Simulation summary

According to r²SCAN, a (111)-oriented PuRh3 surface (space group Pm-3m) (6.8 Å film) (remark: doubtful) has an E_surf of 1.86 J m-2.

According to r²SCAN, a (001)-oriented orthorhombic PtSi surface (space group Pnma) (11.8 Å film) has an E_surf of 1.60 J m-2.

According to MACE-MPA-0 (machine-learned potential), the (110) surface of TiB (space group Pnma) (4.1 Å film) has an E_surf of 3.18 J m-2.

At the optB86b-vdW level, the (11-20) surface of Pb2SnSeTe2 (space group P3m1) (4.4 Å film) (remark: doubtful: it includes the strain energy of another functional's geometry) shows an E_surf of 0.37 J m-2.

At the PET-OMAD-S (machine-learned potential) level, a (010)-oriented GaAlSSe2 surface (space group Cc) (17.2 Å film) shows an E_surf of 0.36 J m-2.

At the PET-MAD-S 1.6 (machine-learned potential) level, a (111)-oriented Ra2Sn surface (space group Fm-3m) (19.6 Å film) shows an E_surf of 0.27 J m-2.

According to r²SCAN, the (001) surface of Ir2Ni (space group I4/mmm) (16.2 Å film) has an E_surf of 3.19 J m-2.

According to r2SCAN+SOC, a (010)-oriented K2ZrF6 surface (space group C2/c) (11.4 Å film) has an E_surf of 0.35 J m-2.

At the HISS level, the (110) surface of Nb2WCrC2 (space group P4mm) (4.4 Å film) (remark: doubtful: it includes the strain energy of another functional's geometry) shows an E_surf of 2.59 J m-2.

At the SevenNet-l3i5 (machine-learned potential) level, the (11-20) surface of InGa3P3As (space group R3m) (4.0 Å film) shows an E_surf of 0.44 J m-2.

According to SCAN+rVV10, a (100)-oriented BaGaAl surface (space group P4/nmm) (6.7 Å film) (remark: doubtful: it includes the strain energy of another functional's geometry) has an E_surf of 0.84 J m-2.

According to HSE, a (10-11)-oriented Pd2Ni2Zn3 surface (space group R-3m) (10.5 Å film) (remark: doubtful: it includes the strain energy of another functional's geometry) has an E_surf of 1.36 J m-2.